DFT results

| compound | space group | case | theory | remark | result | experimental value |
|---|---|---|---|---|---|---|
| W$_{2}$SSe$_{3}$ | P3m1 | - | HSE06 hybrid DFT | - | computed maximum bandgap in the neighbourhood of the Fermi energy 1.357 eV; computed HOMO-LUMO gap 1.357 eV | - |
| Mg2ZnO3 | P-3m1 | (10-10) surface, 5.1 Å film | DFT (PBEsol) | - | electron affinity χ 3.92 eV | - |
| Ni$_{2}$YGe$_{2}$ | I4/mmm | (100) surface, 8.1 Å thick | r2SCAN meta-GGA | - | computed electronic band gap 0.00 eV | - |
| In$_{3}$Sc$_{3}$Y$_{2}$N$_{8}$ | Pmm2 | - | PET-OMat-S (machine-learned potential) | - | E$_{form}$ -1.04 eV per atom | - |
| hexagonal Na3Sb | P63/mmc | (10-10) surface, 13.9 Å film | WC | - | computed electronic band gap 0.00 eV | Na3Sb (hexagonal, P63/mmc): band gap = 1.1 eV (n-type photocathode) |
| Pb$_{2}$STe | R$\bar{3}$m | (11$\bar{2}$0) surface, 6.5 Å thick | r2SCAN meta-GGA | doubtful: it includes the strain energy of another functional's geometry | surface energy σ 0.54 J/m2 | - |
| InGaN2 | Cm | (010) surface, 8.5 Å film | DFT (PBE) | - | average nearest-neighbor distance 1.983 Å; geometric slab thickness excluding atomic radii 7.119 Å; shortest interatomic distance 1.867 Å | - |
| ZrCaO$_{3}$ | P3m1 | Sc$_\text{Zr}$ defect, +2% biaxial strain in the (0001) plane (indexed on the ordered cell), 1 in 6 | SevenNet-0 (machine-learned potential) | - | substitution energy 0.77 eV | - |
| Ti$_{2}$ZrHfS$_{8}$ | P2 | - | WC | - | computed electronic band gap 0.20 eV | - |
| SnGeSeTe | R3m | (11$\bar{2}$0) surface, 8.4 Å thick | r²SCAN+rVV10 | - | ionization potential 4.78 eV | - |
| Si2CGe | R3m | (11-20) surface, 8.4 Å film | DFT-LDA | doubtful: it includes the strain energy of another functional's geometry | surface energy σ 0.82 J/m2 | - |
| rock-salt NaBr | Fm-3m | (110) surface, 16.7 Å film | DFT (PBEsol) | - | average nearest-neighbor distance 2.911 Å; geometric slab thickness excluding atomic radii 14.78 Å; shortest interatomic distance 2.844 Å | - |